1. trigonal PbCd$_2$STe$_2$ (space group P3m1): r²SCAN formation energy from the elements -0.53 eV per atom
2. cubic potassium sodium phosphide KNa$_2$P (space group Fm$\bar{3}$m): PBEsol+D3(BJ) softest optical mode frequency at q = 0 (negative if unstable) 148.6 cm⁻¹
3. tetragonal yttrium tantalum arsenide YTaAs (space group I4/mmm), (001) biaxial strain, ε$_∥$ = +2.25%, ε$_⊥$ = 0: HSEsol softest optical mode frequency at q = 0 (negative if unstable) 119.4 cm⁻¹
4. HfSeH2 (space group Pmn21), -1% uniaxial strain along [100]: r²SCAN average volume per atom 11.9 Å3/atom
5. monoclinic tantalum vanadium nitride Ta$_2$VN$_3$ (space group Cm): LDA density of electronic states g(E) within roughly 0.2 eV on either side of the Fermi level 0.107 states/eV per atom
6. rhombohedral yttrium aluminum indium oxide YAl$_2$InO$_6$ (space group R$\bar{3}$): LDA (remark: doubtful) hole effective mass (harmonic mean over directions) 4.034 m_e
7. SrCa3S4 (space group P4/mmm): HSE06 calculated bandgap 3.43 eV
8. tetragonal Rb$_2$AsOF$_5$ (space group I4mm): PBEsol ⟨ε$_∞$⟩ 2.128, direction-averaged n(0) 1.459, n$_e$ − n$_o$ 0.014